rhombohedral CdPt(BO3)2 (space group R-3) was studied in r2SCAN with spin-orbit coupling, where its r2SCAN spin splitting at the valence band maximum equals 0.000 meV, its r2SCAN Rashba coefficient α_R at the valence band maximum equals 0.00 eV Å, its CBM spin splitting (r2SCAN) equals 0.000 meV, its r²SCAN conduction-band-edge Rashba constant equals 0.00 eV Å and its valley splitting at the valence band maximum (r2SCAN) equals 0.000 meV.
monoclinic K2CuAuCl6 (space group C2/m) was studied in r2SCAN with spin-orbit coupling, where its r2SCAN spin splitting at the valence band maximum equals 0.000 meV, its r2SCAN Rashba coefficient α_R at the valence band maximum equals 0.00 eV Å, its CBM spin splitting (r2SCAN) equals 0.000 meV, its r²SCAN conduction-band-edge Rashba constant equals 0.00 eV Å and its valley splitting at the valence band maximum (r2SCAN) equals 0.000 meV.
Within r2SCAN with spin-orbit coupling, 2H-cadmium diiodide is found to have a r2SCAN spin splitting at the valence band maximum of 0.000 meV, a r2SCAN Rashba coefficient α_R at the valence band maximum of 0.00 eV Å, a CBM spin splitting (r2SCAN) of 0.000 meV, a r²SCAN conduction-band-edge Rashba constant of 0.00 eV Å and a valley splitting at the valence band maximum (r2SCAN) of 0.000 meV.
tetragonal Cs2KAuF6 (space group I4/mmm) was studied in r2SCAN with spin-orbit coupling, where its r2SCAN spin splitting at the valence band maximum equals 0.000 meV, its r2SCAN Rashba coefficient α_R at the valence band maximum equals 0.00 eV Å, its CBM spin splitting (r2SCAN) equals 0.000 meV, its r²SCAN conduction-band-edge Rashba constant equals 0.00 eV Å and its valley splitting at the valence band maximum (r2SCAN) equals 0.000 meV.